Calculated properties

compound  space group  system  theory  remark  result
Sc$_{5}$AsS$_{4}$  C2/m, no. 12  -  r²SCAN  -  density 3.89 g/cm³; energy above competing phases 13 meV/atom; cohesive energy 5.50 eV/atom; states at Fermi level 0.48 per eV per atom
Ba$_{3}$In$_{2}$O$_{6}$  I4/mmm, no. 139  -  DD-r2SCANH with spin-orbit coupling  -  excess of the least direct gap over the band gap by DD-r2SCANH 0.72 eV
RhAu  P4/mmm, no. 123  non-spin-polarized  r2SCAN+rVV10  -  energy of formation 0.24 eV per atom
Lu8Y7MoO18(O2)7  Cm  (20-1) surface  r²SCAN  -  surface energy 1.00 J/m²
Y$_{7}$V$_{8}$SbO$_{32}$  I-4, no. 82  (1 0 3) face  r²SCAN  -  surface energy 0.97 J/m²
Ga$_{5}$Sb$_{3}$Te$_{3}$  Pmm2, no. 25  -  r2SCAN+rVV10  -  volume 29.9 Å³ per atom
ZrAuIn  F-43m, no. 216  -  r2SCAN+rVV10  -  density 10.01 g/cm³; energy above competing phases -53 meV/atom; cohesive energy 4.75 eV/atom
Sc$_{2}$ZrAg  P4/mmm, no. 123  (1 0 2) face  r²SCAN  -  work function 3.83 eV
K$_{8}$Ag$_{8}$Bi$_{7}$ScCl$_{40}$  P-1, no. 2  -  HSEsol  -  computed band gap with spin-orbit coupling 2.78 eV; density 3.48 g/cm³; energy above competing phases 16 meV/atom
BiGa$_{26}$N$_{27}$  Fm-3m, no. 225  -  r2SCANh  -  computed band gap 1.95 eV
Ho$_{3}$RhO$_{6}$  R-3, no. 148  -  r²SCAN  -  shear modulus 54 GPa; Young's modulus 146 GPa
Ba$_{3}$Sr$_{4}$O$_{7}$  Immm, no. 71  neutral missing O atom, O-rich conditions  r²SCAN  -  defect formation energy 6.41 eV
ZrMo$_{3}$B$_{2}$C$_{2}$  Amm2, no. 38  (1 1 0) face  r²SCAN  -  adsorption energy of N by r2SCAN -1.49 eV; adsorption energy of O by r2SCAN -1.42 eV; adsorption energy of N less that of O by r2SCAN -0.06 eV
Fe$_{5}$Co$_{3}$  Im-3m, no. 229  (1 1 0) face  RPBE  -  adsorption energy of H by RPBE -0.49 eV
AgCd$_{2}$GaS$_{4}$  Pmn2$_{1}$, no. 31  -  r2SCANh  -  energy of formation -0.76 eV per atom
LaMg$_{2}$Ni$_{9}$  R-3m, no. 166  (11-20) face  r²SCAN  -  surface energy 1.81 J/m²
CdZn4S5  I-4  (312) surface  r2SCAN+rVV10  -  semilocal ionisation energy 6.32 eV; semilocal electron affinity 3.90 eV
Ta5Pd2  I4/mmm  (001) surface  r²SCAN  on the Ta side of (001), next to Ta  barrier to splitting gaseous CH4 in r2SCAN 0.767 eV; barrier to splitting adsorbed CH4 in r2SCAN 0.85 eV; transition-state energy for splitting CH4 in r2SCAN 0.77 eV; energy of CH4's fragments side by side in r2SCAN -0.50 eV
NiZnGa  P42/mmc  -  r2SCAN+rVV10  -  density 7.36 g/cm³; energy above competing phases 58 meV/atom; cohesive energy 3.49 eV/atom; states at Fermi level 0.37 per eV per atom
Cd$_{8}$Zn$_{3}$RhTe$_{12}$  P1, no. 1  -  r2SCAN+rVV10  -  volume 32.2 Å³ per atom
AgInTe$_{2}$  I-42d, no. 122  -  G0W0@r2SCAN  -  computed excess of the least direct gap over the band gap by G0W0, before the exciton 0.00 eV
InAsS$_{3}$  Cmc2$_{1}$, no. 36  -  r2SCAN+rVV10  -  volume 21.8 Å³ per atom
AgNb$_{2}$Te$_{4}$  C2/m, no. 12  -  GGA-PBEsol  -  bulk modulus 65 GPa
La$_{2}$Pt$_{4}$In$_{3}$  C2/m, no. 12  -  r²SCAN  -  energy of formation -0.89 eV per atom
Be$_{2}$SnSiAs$_{4}$  I-4, no. 82  -  r2SCAN+rVV10  -  energy of formation -0.26 eV per atom
parkerite-type Rh$_{3}$Bi$_{2}$S$_{2}$  -  -  r2SCAN+rVV10  -  elongation of the equilibrium shape 1.16; flatness of the equilibrium shape 2.189; share of the equilibrium shape on its main form of face 47 %; mean surface energy of the equilibrium shape 0.68 J/m²; formation energy of a 5 nm particle -0.306 eV per atom; sphericity of the equilibrium shape 0.81
SrCa$_{3}$Ni$_{4}$(SO$_{4}$)$_{8}$  C2, no. 5  (0 0 1) face  r²SCAN  -  surface energy 0.58 J/m²
RbAlW$_{2}$O$_{8}$  P-3m1, no. 164  -  r2SCAN+U  -  shear modulus 30 GPa; Young's modulus 72 GPa
NaMgF3  Pnma  -  r2SCAN+rVV10  -  net moment 0.00 μB per atom
CsFe$_{4}$As$_{2}$  R-3m, no. 166  -  r²SCAN  -  energy of formation -0.23 eV per atom
Cu$_{2}$MgSiSe$_{4}$  Pmn2$_{1}$, no. 31  -  HSE06 with spin-orbit coupling where it matters, at 300 K  -  density-of-states mass of the holes in HSE06 0.87 mₑ
LaCu$_{4}$Si$_{2}$  Cmmm, no. 65  (0 1 0) face  r²SCAN  -  work function 2.34 eV